Simulation summary

scalar-relativistic LDA gives a single gas-phase pair of neutral Zn and Ag atoms (lowest electronic state found, relative to the separate atoms) (remark: not checked against measurements) an interaction energy at a separation of 0.3 Å of 8797.5 eV, an interaction energy at a separation of 0.35 Å of 5893.5 eV, an interaction energy at a separation of 0.4 Å of 4098.2 eV, an interaction energy at a separation of 0.45 Å of 2956.9 eV, an interaction energy at a separation of 0.5 Å of 2124.5 eV and an interaction energy at a separation of 0.6 Å of 1114.5 eV. scalar-relativistic ωB97M-V predicts that a single gas-phase pair of neutral As and Pd atoms (lowest electronic state found, relative to the separate atoms) (remark: not checked against measurements) has an interaction energy at a separation of 1.3 Å of 39.36 eV, an interaction energy at a separation of 1.4 Å of 23.84 eV, an interaction energy at a separation of 1.5 Å of 14.07 eV, an interaction energy at a separation of 1.6 Å of 7.882 eV, an interaction energy at a separation of 1.8 Å of 1.521 eV and an interaction energy at a separation of 2 Å of -0.829 eV. scalar-relativistic Hartree-Fock predicts that a single gas-phase pair of neutral Mn and Zr atoms (lowest electronic state found, relative to the separate atoms) (remark: not checked against measurements) has an interaction energy at a separation of 0.6 Å of 930.4 eV, an interaction energy at a separation of 0.7 Å of 536.6 eV, an interaction energy at a separation of 0.8 Å of 301.5 eV, an interaction energy at a separation of 0.9 Å of 175.0 eV, an interaction energy at a separation of 1 Å of 105.5 eV and an interaction energy at a separation of 1.1 Å of 65.91 eV. scalar-relativistic Hartree-Fock predicts that a single gas-phase pair of neutral Si and Cr atoms (lowest electronic state found, relative to the separate atoms) (remark: not checked against measurements) has an interaction energy at a separation of 1.6 Å of 6.236 eV, an interaction energy at a separation of 1.8 Å of 2.755 eV and an interaction energy at a separation of 2 Å of 0.968 eV. scalar-relativistic Hartree-Fock predicts that a single gas-phase pair of neutral Ti and Ge atoms (lowest electronic state found, relative to the separate atoms) (remark: not checked against measurements) has an interaction energy at a separation of 0.25 Å of 7678.1 eV, an interaction energy at a separation of 0.3 Å of 4981.7 eV, an interaction energy at a separation of 0.35 Å of 3420.7 eV, an interaction energy at a separation of 0.4 Å of 2448.6 eV, an interaction energy at a separation of 0.45 Å of 1717.2 eV and an interaction energy at a separation of 0.5 Å of 1219.2 eV. scalar-relativistic PBE0 gives the Li–Li pair (neutral atoms, isolated) (lowest electronic state found, relative to the separate atoms) (remark: not checked against measurements) an interaction energy at a separation of 0.25 Å of 202.9 eV, an interaction energy at a separation of 0.3 Å of 147.4 eV, an interaction energy at a separation of 0.35 Å of 109.5 eV, an interaction energy at a separation of 0.4 Å of 82.46 eV, an interaction energy at a separation of 0.45 Å of 62.70 eV and an interaction energy at a separation of 0.5 Å of 48.12 eV. scalar-relativistic CCSD(T) gives an isolated pair of neutral Na and Co atoms (lowest electronic state found, relative to the separate atoms) (remark: not checked against measurements; less sure, as one determinant describes the pair poorly) an interaction energy at a separation of 0.3 Å of 2450.4 eV. scalar-relativistic ωB97M-V predicts that a single gas-phase pair of neutral Fe and Ag atoms (lowest electronic state found, relative to the separate atoms) (remark: not checked against measurements) has an interaction energy at a separation of 1.3 Å of 35.63 eV, an interaction energy at a separation of 1.4 Å of 23.64 eV, an interaction energy at a separation of 1.5 Å of 15.15 eV, an interaction energy at a separation of 1.6 Å of 9.583 eV, an interaction energy at a separation of 1.8 Å of 3.511 eV and an interaction energy at a separation of 2 Å of 0.692 eV. scalar-relativistic Hartree-Fock gives a single gas-phase pair of neutral Se and Rb atoms (lowest electronic state found, relative to the separate atoms) (remark: not checked against measurements) an interaction energy at a separation of 2.2 Å of 1.581 eV and an interaction energy at a separation of 2.4 Å of -0.010 eV. scalar-relativistic r²SCAN gives an isolated pair of neutral Rb and Cd atoms (lowest electronic state found, relative to the separate atoms) (remark: not checked against measurements) an interaction energy at a separation of 3.5 Å of -0.069 eV. scalar-relativistic r²SCAN gives a single gas-phase pair of neutral Tc and Sb atoms (lowest electronic state found, relative to the separate atoms) (remark: not checked against measurements; r2SCAN's free Tc atom has a configuration that isn't the lowest in CCSD(T)) an interaction energy at a separation of 1.8 Å of 6.300 eV, an interaction energy at a separation of 2 Å of 0.648 eV, an interaction energy at a separation of 2.2 Å of -1.677 eV and an interaction energy at a separation of 2.4 Å of -2.363 eV. scalar-relativistic PBE0 predicts that a single gas-phase pair of neutral Ga and Kr atoms (lowest electronic state found, relative to the separate atoms) (remark: not checked against measurements) has an interaction energy at a separation of 3.25 Å of 0.009 eV. scalar-relativistic MP2 predicts that an isolated pair of neutral Ar and Mn atoms (lowest electronic state found, relative to the separate atoms) (remark: not checked against measurements) has an interaction energy at a separation of 1.2 Å of 33.07 eV, an interaction energy at a separation of 1.3 Å of 22.72 eV, an interaction energy at a separation of 1.4 Å of 16.40 eV, an interaction energy at a separation of 1.5 Å of 11.58 eV, an interaction energy at a separation of 1.6 Å of 8.302 eV and an interaction energy at a separation of 1.8 Å of 4.406 eV. scalar-relativistic CCSD(T) predicts that a single gas-phase pair of neutral Sr and Os atoms (lowest electronic state found, relative to the separate atoms) (remark: not checked against measurements; lacks spin-orbit coupling, which matters here) has an interaction energy at a separation of 1.1 Å of 140.8 eV, an interaction energy at a separation of 1.2 Å of 87.79 eV, an interaction energy at a separation of 1.3 Å of 54.67 eV, an interaction energy at a separation of 1.4 Å of 33.69 eV, an interaction energy at a separation of 1.5 Å of 20.38 eV and an interaction energy at a separation of 1.6 Å of 12.05 eV. scalar-relativistic LDA predicts that a single gas-phase pair of neutral Ga and Ir atoms (lowest electronic state found, relative to the separate atoms) (remark: not checked against measurements) has an interaction energy at a separation of 0.8 Å of 468.2 eV and an interaction energy at a separation of 0.9 Å of 281.9 eV. scalar-relativistic PBE0 predicts that a single gas-phase pair of neutral S and As atoms (lowest electronic state found, relative to the separate atoms) (remark: not checked against measurements) has an interaction energy at a separation of 1.8 Å of -3.056 eV and an interaction energy at a separation of 2 Å of -3.924 eV. scalar-relativistic Hartree-Fock gives an isolated pair of neutral Cu and Ge atoms (lowest electronic state found, relative to the separate atoms) (remark: not checked against measurements) an interaction energy at a separation of 1.2 Å of 36.53 eV, an interaction energy at a separation of 1.3 Å of 22.85 eV, an interaction energy at a separation of 1.4 Å of 14.39 eV, an interaction energy at a separation of 1.5 Å of 9.033 eV, an interaction energy at a separation of 1.6 Å of 5.577 eV and an interaction energy at a separation of 1.8 Å of 1.857 eV. scalar-relativistic PBE0 gives a single gas-phase pair of neutral Si and Br atoms (lowest electronic state found, relative to the separate atoms) (remark: not checked against measurements) an interaction energy at a separation of 1.1 Å of 61.86 eV, an interaction energy at a separation of 1.2 Å of 40.58 eV, an interaction energy at a separation of 1.3 Å of 25.59 eV, an interaction energy at a separation of 1.4 Å of 15.22 eV, an interaction energy at a separation of 1.5 Å of 8.185 eV and an interaction energy at a separation of 1.6 Å of 3.500 eV. scalar-relativistic Hartree-Fock predicts that a single gas-phase pair of neutral Cu and Hf atoms (lowest electronic state found, relative to the separate atoms) (remark: not checked against measurements) has an interaction energy at a separation of 0.35 Å of 7434.9 eV, an interaction energy at a separation of 0.4 Å of 4992.8 eV, an interaction energy at a separation of 0.45 Å of 3473.1 eV, an interaction energy at a separation of 0.5 Å of 2484.3 eV, an interaction energy at a separation of 0.6 Å of 1329.6 eV and an interaction energy at a separation of 0.7 Å of 719.8 eV. scalar-relativistic ωB97M-V gives a single gas-phase pair of neutral Ne and Hg atoms (lowest electronic state found, relative to the separate atoms) (remark: not checked against measurements) an interaction energy at a separation of 0.6 Å of 682.8 eV, an interaction energy at a separation of 0.7 Å of 402.1 eV, an interaction energy at a separation of 0.8 Å of 247.2 eV, an interaction energy at a separation of 0.9 Å of 156.8 eV, an interaction energy at a separation of 1 Å of 102.0 eV and an interaction energy at a separation of 1.1 Å of 67.00 eV. scalar-relativistic MP2 gives a single gas-phase pair of neutral Na and P atoms (lowest electronic state found, relative to the separate atoms) (remark: not checked against measurements) an interaction energy at a separation of 0.8 Å of 96.97 eV, an interaction energy at a separation of 0.9 Å of 61.14 eV, an interaction energy at a separation of 1 Å of 40.28 eV, an interaction energy at a separation of 1.1 Å of 27.60 eV, an interaction energy at a separation of 1.2 Å of 19.54 eV and an interaction energy at a separation of 1.3 Å of 14.17 eV. scalar-relativistic Hartree-Fock gives a single gas-phase pair of neutral Ni and Ag atoms (lowest electronic state found, relative to the separate atoms) (remark: not checked against measurements) an interaction energy at a separation of 1.3 Å of 40.46 eV, an interaction energy at a separation of 1.4 Å of 26.61 eV, an interaction energy at a separation of 1.5 Å of 17.66 eV, an interaction energy at a separation of 1.6 Å of 11.74 eV, an interaction energy at a separation of 1.8 Å of 5.097 eV and an interaction energy at a separation of 2 Å of 2.121 eV. scalar-relativistic Hartree-Fock predicts that an isolated pair of neutral Sn and Hf atoms (lowest electronic state found, relative to the separate atoms) (remark: not checked against measurements) has an interaction energy at a separation of 0.4 Å of 7998.1 eV, an interaction energy at a separation of 0.45 Å of 5501.9 eV, an interaction energy at a separation of 0.5 Å of 3895.2 eV, an interaction energy at a separation of 0.6 Å of 2110.4 eV, an interaction energy at a separation of 0.7 Å of 1210.4 eV and an interaction energy at a separation of 0.8 Å of 713.3 eV. scalar-relativistic LDA gives a single gas-phase pair of neutral Sn and Te atoms (lowest electronic state found, relative to the separate atoms) (remark: not checked against measurements) an interaction energy at a separation of 1.4 Å of 50.67 eV, an interaction energy at a separation of 1.5 Å of 32.55 eV, an interaction energy at a separation of 1.6 Å of 20.24 eV, an interaction energy at a separation of 1.8 Å of 5.856 eV, an interaction energy at a separation of 2 Å of -0.980 eV and an interaction energy at a separation of 2.2 Å of -3.997 eV. scalar-relativistic PBE0 gives a single gas-phase pair of neutral K and Sb atoms (lowest electronic state found, relative to the separate atoms) (remark: not checked against measurements) an interaction energy at a separation of 2 Å of 4.398 eV, an interaction energy at a separation of 2.2 Å of 2.297 eV, an interaction energy at a separation of 2.4 Å of 0.738 eV, an interaction energy at a separation of 2.6 Å of -0.157 eV and an interaction energy at a separation of 2.8 Å of -0.753 eV. scalar-relativistic MP2 predicts that an isolated pair of neutral Rb and Hf atoms (lowest electronic state found, relative to the separate atoms) (remark: not checked against measurements) has an interaction energy at a separation of 1 Å of 220.1 eV. scalar-relativistic Hartree-Fock gives a single gas-phase pair of neutral F and Cl atoms (lowest electronic state found, relative to the separate atoms) (remark: not checked against measurements) an interaction energy at a separation of 0.35 Å of 1009.3 eV, an interaction energy at a separation of 0.4 Å of 731.9 eV, an interaction energy at a separation of 0.45 Å of 550.8 eV, an interaction energy at a separation of 0.5 Å of 425.7 eV, an interaction energy at a separation of 0.6 Å of 246.1 eV and an interaction energy at a separation of 0.7 Å of 136.1 eV. scalar-relativistic ωB97M-V gives an isolated pair of neutral Cl and Se atoms (lowest electronic state found, relative to the separate atoms) (remark: not checked against measurements) an interaction energy at a separation of 0.2 Å of 10756.0 eV, an interaction energy at a separation of 0.25 Å of 6598.8 eV, an interaction energy at a separation of 0.3 Å of 4275.6 eV, an interaction energy at a separation of 0.35 Å of 2921.6 eV, an interaction energy at a separation of 0.4 Å of 2092.5 eV and an interaction energy at a separation of 0.45 Å of 1546.3 eV. scalar-relativistic MP2 gives a single gas-phase pair of neutral Ru and Pd atoms (lowest electronic state found, relative to the separate atoms) (remark: not checked against measurements) an interaction energy at a separation of 1.6 Å of 8.215 eV. scalar-relativistic Hartree-Fock predicts that a single gas-phase pair of neutral Be and Cu atoms (lowest electronic state found, relative to the separate atoms) (remark: not checked against measurements) has an interaction energy at a separation of 0.35 Å of 652.9 eV, an interaction energy at a separation of 0.4 Å of 466.7 eV, an interaction energy at a separation of 0.45 Å of 343.9 eV, an interaction energy at a separation of 0.5 Å of 257.1 eV, an interaction energy at a separation of 0.6 Å of 145.4 eV and an interaction energy at a separation of 0.7 Å of 83.76 eV. scalar-relativistic r²SCAN gives a single gas-phase pair of neutral Al and Hg atoms (lowest electronic state found, relative to the separate atoms) (remark: not checked against measurements) an interaction energy at a separation of 2 Å of 1.521 eV, an interaction energy at a separation of 2.2 Å of 0.268 eV, an interaction energy at a separation of 2.4 Å of -0.236 eV and an interaction energy at a separation of 2.6 Å of -0.390 eV. scalar-relativistic MP2 predicts that a single gas-phase pair of neutral Cr and Tl atoms (lowest electronic state found, relative to the separate atoms) (remark: not checked against measurements; lacks spin-orbit coupling, which matters here; less sure, as one determinant describes the pair poorly) has an interaction energy at a separation of 1.5 Å of 24.91 eV.